Computed values

Compound & Symmetry & Case & Functional & Result \\
\hline
CFe$_{8}$N & Fm$\bar{3}$m, No. 225 & - & r2SCAN meta-GGA & electronic DOS in a window of about ±0.2 eV centered on the Fermi energy 0.648 states/eV per atom; spin polarization near the Fermi level -53.14 %; largest atomic spin magnetic moment 3.141 μ_B \\
V$_{2}$W$_{3}$Zr & Cmmm, No. 65 & - & DFT (PBE) & electronic DOS in a window of about ±0.2 eV centered on the Fermi energy 0.914 states/eV per atom \\
PtSb & P6$_{3}$/mmc, No. 194 & at 7.5 GPa & TPSS & electronic DOS in a window of about ±0.2 eV centered on the Fermi energy 0.395 states/eV per atom; mean Fermi speed 7.917 10⁵ m/s \\
GeNiPtSi & Pmc2$_{1}$, No. 26 & +1.5% shear strain between [001] and [100] & DFT (PBE) & electronic DOS in a window of about ±0.2 eV centered on the Fermi energy 0.256 states/eV per atom \\